Simulation summary

| Compound | Symmetry | Theory | Result |
|---|---|---|---|
| Mn5Co6Al | Cmmm | r²SCAN | K_0 204 GPa |
| La3SeS2 | Immm | r2SCAN+rVV10 | PDOS(E_F) of lanthanum 5d orbitals per eV per atom of La 0.83; PDOS(E_F) of lanthanum 4f orbitals per eV per atom of La 0.21; PDOS(E_F) of selenium 4p orbitals per eV per atom of Se 0.065; PDOS(E_F) of sulfur 3p orbitals per eV per atom of S 0.064 |
| Fe3Ni4Ga | I4/mmm | r²SCAN | G 80.0 GPa; Young's modulus 210 GPa; ν 0.31; crystallographic density D_x 8.58 g cm⁻³; incompressibility K 186 GPa; A_U 1.0 |
| V4AuC3 | P63/mmc | r²SCAN | worst-axis ρ_0λ 27.1 ×10⁻¹⁶ Ω m² |
| MnPtZn4 | Cmmm | r²SCAN | PDOS(E_F) of manganese 3d orbitals per eV per atom of Mn 0.32; PDOS(E_F) of platinum 5d orbitals per eV per atom of Pt 0.18; PDOS(E_F) of zinc 3d orbitals per eV per atom of Zn 0.008 |
| Li2Co3F8 | C2/m | r2SCAN+U | magnetic moment 0.69 μB/atom |
| C13H14CdCl2N2 | P2/c | r2SCAN+rVV10 | energy above the convex hull 133 meV per atom; E_coh per atom 4.78 eV per atom; crystallographic density D_x 1.98 g cm⁻³ |
| RbVBr3 | P63cm | HSE06 | computed bandgap energy 4.10 eV |
| La2Rh2Ir5 | R-3m | r²SCAN | E_f -0.54 eV per atom |
| Li2SeCl6 | R-3 | r2SCAN+rVV10 | average electron effective mass 3.80 m_e |
| NaCl-type dysprosium antimonide | - | r2SCAN+rVV10 | density of states at the Fermi level with spin-orbit coupling 0.12 per eV per atom |
| Cu3(SeO3)2Cl2 | P-1 | r2SCAN+U | mean Cu Bader volume 10.4 Å³; mean Se Bader volume 15.7 Å³; mean Cl Bader volume 30.5 Å³; mean O Bader volume 13.2 Å³ |
| Ba2Sr2Ga3 | C2/m | r²SCAN | mean Ba Bader volume 35.9 Å³; mean Sr Bader volume 26.8 Å³; mean Ga Bader volume 43.7 Å³ |
| VFe4Rh | F-43m | r²SCAN | magnetic moment 1.46 μB/atom |
| Ca2Rh3IrAs4 | P-4m2 | r²SCAN | ε_2^inter(3 eV) 7.3; ε_2^inter(5 eV) 7.8 |
| ScWC2 | P63/mmc | r²SCAN | ε_2^inter(3 eV) 19; ε_2^inter(5 eV) 10 |
| LaAcIn2Se4 | P2/m | HSE06 | computed minimum direct band gap 1.83 eV; computed SOC-corrected band gap 1.50 eV; computed direct band gap with SOC 1.81 eV |
| PdGaSn | Pnma | r²SCAN | density of states at the Fermi level 0.34 per eV per atom |
| La5Ir2Ge | I4/mcm | r²SCAN | ε_2^inter(0.5 eV) 87; ε_2^inter(0.75 eV) 57; ε_2^inter(1 eV) 37; ε_2^inter(1.25 eV) 26; ε_2^inter(1.5 eV) 22; ε_2^inter(2 eV) 19 |
| cobalt pyrophosphate | P-1 | r2SCAN+U | computed minimum direct band gap 3.77 eV |
| La3RuIn | P63/mmc | r²SCAN | average La Bader charge 1.04 e; average Ru Bader charge -1.41 e; average In Bader charge -1.70 e |
| NbV5Ir2 | P-4m2 | r²SCAN | atomic volume 14.1 Å^3/atom |
| Ca2YWO6 | C2/m | r2SCAN+U | c-axis hole mass m_h,c 3.7 m_e; b-axis hole mass m_h,b 4.3 m_e |
| MgV4O8 | Pm | HSE06 | computed bandgap energy 1.43 eV |
| CsKNpF6 | P-31c | r2SCAN+U | μ_0M_s 0.16 T |
| Y3Bi2S | P-3m1 | r2SCAN+rVV10 | worst-axis ρ_0λ 54.7 ×10⁻¹⁶ Ω m² |
| SrCa2Ag9 | R-3m | r²SCAN | L* (CIELAB colour) 93; a* (CIELAB colour) -1; color parameter b* 6; C* value in CIELAB color space 6 |
| RbPu2SbS8 | Cm | r2SCAN+rVV10 | atomic volume 25.2 Å^3/atom |
| C9H11N3O2S | P-1 | r2SCAN+rVV10 | energy separation ΔE to the next valence band 0.01 eV |
| La2Zn3Ga5 | Ibam | r²SCAN | plasma energy ħω_p 4.00 eV; RMS Fermi velocity 7.13 ×10⁵ m/s; ρ_0λ product 24.0 ×10⁻¹⁶ Ω m²; minimum plasma frequency 3.35 eV; largest principal plasma frequency 4.56 eV; ρλ along the most favorable axis 19.8 ×10⁻¹⁶ Ω m² |
| CrVMoO6 | P42nm | r2SCAN+U | magnetic moment 0.56 μB/atom |
| Ta6S | P-1 | r²SCAN | ε_2^inter(3 eV) 18; ε_2^inter(5 eV) 11 |